DFT results

m-hafnium(IV) oxide, native oxygen interstitial paired with the hydrogen interstitial, in its lowest form at each charge / DD-r2SCAN (remark: not checked against measurements) / lowest eigenvalue of the elastic dipole tensor in charge state +1, with the Fermi level at the VBM (positive for lattice expansion) 0.8 eV / elastic dipole P_mid (intermediate eigenvalue, positive for outward expansion of the crystal), charge +1, EF = VBM 4.3 eV / most positive principal value of the elastic dipole tensor for charge state +1, Fermi level pinned at the VBM (positive for an expansive defect) 9.3 eV
4H-carborundum (P6₃mc), carbon monovacancy paired with silicon-site arsenic, in its lowest form at each charge / DD-r2SCAN (remark: not checked against measurements) / lowest eigenvalue of the elastic dipole tensor in charge state -1, with the Fermi level at the VBM (positive for lattice expansion) -16.6 eV / elastic dipole P_mid (intermediate eigenvalue, positive for outward expansion of the crystal), charge -1, EF = VBM 8.4 eV / most positive principal value of the elastic dipole tensor for charge state -1, Fermi level pinned at the VBM (positive for an expansive defect) 13.9 eV